Simulation summary

PBEsol run on TaNbMoRh in F4̄3m, V_{Rh}× center, 32-atom cell, from the pure elements (remark: doubtful) finished: defect formation energy = 2.80 eV
r2SCAN run on (110)-oriented Ti₃W₂Zn surface in P4/mmm, 9.0 Å film finished: surface energy = 2.39 J/m²
PBEsol run on (101̄0)-oriented Pb₆Se₅Te surface in P3̄m1, 11.3 Å film finished: electron affinity = 4.16 eV
r2SCAN+rVV10 run on GeBiSbTe₄ in C2/m, isolated sheet, 1 layer finished: ionization potential = 5.12 eV
LDA run on (010)-oriented Al₂BAs₃ surface in Imm2, 17.1 Å film finished: electron affinity = 4.20 eV
PBEsol run on MgZr₂Ir₃ in P4/mmm finished: volume = 16.7 Å³ per atom
HSE03 run on InGa₂Te₃, isolated sheet finished: calculated widest gap near the Fermi level = 2.017 eV, calculated gap between filled and empty levels = 2.017 eV
HSE06 run on (101̄0)-oriented Y₂FeCo₃ surface in P6₃/mmc, 4.4 Å film (remark: doubtful: it includes the strain energy of another functional's geometry) finished: surface energy = 0.92 J/m²
PET-MAD-S 1.6 (machine-learned potential) run on La2RuSi in R3m, (11-20) surface, 6.3 Å film finished: surface energy = 1.03 J/m²
HSEsol+SOC run on Ir₃RhSn₂ in Pmn2₁ finished: density of states within about 0.4 eV of the Fermi level = 0.408 states/eV per atom
HSE06 run on (101̄0)-oriented AuPd₂InSn₂ surface in P3̄m1, 11.9 Å film finished: calculated band gap = 0.00 eV
PET-OMAD-S (machine-learned potential) run on Ta15Ru in Pm-3m, neutral Ta vacancy (site 4 of 4), 32-atom cell, Ru-rich finished: defect formation energy = 3.08 eV
PET-OMat-S (machine-learned potential) run on YPt₂Ge₂ in P4/nmm, V_{Pt}× center (4-fold site), 30-atom cell, from the pure elements finished: defect formation energy = 1.12 eV
BEEF-vdW run on η2-AlCu, Sn_{Cu} center (site 3 of 3), 1 in 15 finished: density of states within about 0.4 eV of the Fermi level = 0.257 states/eV per atom
r2SCAN run on Mg2Ag3In in P-3m1, (10-10) surface, 16.2 Å film finished: mean distance to the nearest neighbour = 2.809 Å, distance between the film's outermost nuclei = 14.37 Å, shortest distance between two atoms = 2.723 Å
HSE06 run on (112̄0)-oriented MgHg₂ZnTe₄ surface in R3m, 9.0 Å film finished: mean distance to the nearest neighbour = 2.711 Å, distance between the film's outermost nuclei = 7.507 Å, shortest distance between two atoms = 2.611 Å